amorphous SiCN:H dielectric whose H atomic fraction is 21% (represented by Si₄₆N₃₂C₂₆H₂₈), one Kr atom, at one cell's bottleneck, in a ring of 11 Si, 5 C and 6 N atoms, centred 1.73 Å from the nearest atom of the undisturbed glass, closest contact Kr to H 2.34 Å by r²SCAN on r²SCAN+rVV10 geometries (remark: not checked against measurements; the glass is a bond-switching model; counted from a lower form of the glass) -> barrier to diffusion (highest point of the easiest path through the glass, relative to the lowest site) 1.40 eV
amorphous SiBCN with 8% H (modelled as Si28B24N54C8H10), one N2 molecule, at one cell's bottleneck, in a ring of 8 Si, 3 B and 11 N atoms, centred 1.91 Å from the nearest atom of the undisturbed glass, closest contact N to H 2.21 Å by rev-vdW-DF2 on r²SCAN+rVV10 geometries (remark: not checked against measurements; the glass is a bond-switching model; for the intact gas, which may also react with the glass; counted from a lower form of the glass) -> barrier to diffusion (highest point of the easiest path through the glass, relative to the lowest site) 1.61 eV
amorphous Al2SiO5, one H2 molecule by r²SCAN+rVV10 (remark: not checked against measurements; a learned potential made the glass; in some cells counted from a lower form of the glass) -> barrier to diffusion (highest point of the easiest path through the glass, relative to the lowest site, median over 5 cells) 1.29 eV, barrier to diffusion with zero-point energy (highest point of the easiest path through the glass, relative to the lowest site, median over 5 cells) 1.32 eV
HfAl₂O₅ in the amorphous state, one H2O molecule by rev-vdW-DF2 on r²SCAN+rVV10 geometries (remark: not checked against measurements; a learned potential made the glass; for the intact gas, which may also react with the glass; may be too low, as a cell with no path isn't counted; in some cells counted from a lower form of the glass, or the gas reacts beyond the saddle) -> barrier to diffusion (highest point of the easiest path through the glass, relative to the lowest site, median over 2 cells) 2.62 eV